Calculated properties

Ti4TaAl5 (P4/mmm)
functional: r2SCAN
enthalpy of formation: -0.4 eV/atom